Within TASK, MgTiO3 perovskite (space group Pnma, no. 62) is found to have a calculated Eg^dir − Eg (TASK) of 0.00 eV.